Task: estimate the HSE result for CuZn4AlS6 (C2).
Answer: calculated band gap 2.70 eV

Q: What does r²SCAN give for Mg12C15H16I8Br16 (P1)?
A: The volume per atom is 20.0 A^3/atom.

Q: What does r²SCAN+rVV10 give for Sb4Sn3 (R-3m)?
A: The D_calc is 6.87 g/cm^3, the cohesive energy per atom is 3.08 eV/atom and the density of states at the Fermi level is 0.347 per eV per atom.

Q: What does r²SCAN give for Al5O12Tm3 (Pm)?
A: The volume per atom is 9.7 A^3/atom.

Task: estimate the r²SCAN result for N3ScZr2 (P63mc).
Answer: total magnetic moment per atom 0.00 Bohr magnetons per atom

Q: What does r²SCAN+U give for Cs3MoO5 (Ibam) (remark: the magnetic order is undecided)?
A: The site magnetic moment (max.) is 0.93 Bohr magnetons and the μ0M is 0.06 T.

Q: What does HSE give for ordered Zn2Be3Ge1.5Si3.5N10 (Pc)?
A: The density of states effective mass for electrons mde with the HSE06 hybrid functional is 0.39 m_e, the electron Fermi-surface complexity factor calculated with the HSE06 hybrid functional is 0.9, the minimum eigenvalue of the electron effective mass tensor at the HSE06 level is 0.39 m_e, the maximum eigenvalue of the electron effective mass tensor at the HSE06 level is 0.43 m_e, the minimum same-k energy spacing from the lowest conduction band to the next near the conduction band minimum in HSE06 is 0.15 eV and the assured Nv*K* for electrons (HSE06) is 0.9.

Q: What does r²SCAN+rVV10 give for B-O5V2?
A: The D_calc is 4.29 g/cm^3, the E_hull (compound itself excluded from the hull) is 25 meV/atom and the cohesive energy per atom is 5.93 eV/atom.
Experiment gives O5V2 (Pmmn) a density of 3.34 g/cm³ and a cohesive energy of 5.56 eV per atom.

Task: estimate the r²SCAN result for Ag2Li3Mg3Na4Te8 (P1).
Answer: G 12 GPa and Young modulus 31 GPa

Task: estimate the r²SCAN, without spin-orbit coupling, averaged at 300 K, over all directions result for HP1-SiS2 (P21/c).
Answer: direction-averaged hole mass 2.59 m_e

Q: What does r²SCAN give for Ti12O23(O2) (Cm)?
A: The bulk modulus is 188 GPa.

Task: estimate the r²SCAN result for C3MoTa2 (Immm).
Answer: D_calc 12.56 g/cm^3, E_hull (compound itself excluded from the hull) 100 meV/atom, cohesive energy per atom 7.81 eV/atom and density of states at the Fermi level 0.37 per eV per atom